Simulation summary

Task: estimate the r²SCAN+U+rVV10 result for Cu2InO4 in I41/a.
Answer: net moment 0.00 μB/atom

Task: estimate the r2SCAN result for AgPt3F18 in R-3 (remark: the magnetic order is undecided).
Answer: net moment 0.23 μB/atom

Task: estimate the r²SCAN+rVV10 result for Sr3LaO4 in P4/mmm.
Answer: net moment 0.00 μB/atom

Q: What does r2SCAN give for hexagonal yttrium oxysulphide?
A: The net moment is 0.00 μB/atom.

Task: estimate the r²SCAN+rVV10 result for AgRh2Te4 in C2/m.
Answer: net moment 0.00 μB/atom

Task: estimate the r2SCAN result for La2AsO2 in P-3m1 (remark: the magnetic order is undecided).
Answer: net moment 0.00 μB/atom

Q: What does r²SCAN+U give for CsLiNi12Ta2O18 in C2/m, No. 12?
A: The net moment is 0.00 μB/atom.

Q: What does r2SCAN give for trirutile Al2TeO6?
A: The net moment is 0.00 μB/atom.

Q: What does r²SCAN+U give for Mg3V5O8 in R-3m, No. 166?
A: The net moment is 0.00 μB/atom.

Task: estimate the r2SCAN result for lithium tungsten oxide (Li2WO4) in Fd-3m, No. 227.
Answer: net moment 0.00 μB/atom

Task: estimate the r²SCANh result for Sr23CuW7ReO48 in P1, No. 1.
Answer: net moment 0.00 μB/atom

Q: What does r²SCAN+rVV10 give for PdGaGeIrTe2 in P21/c?
A: The net moment is 0.00 μB/atom.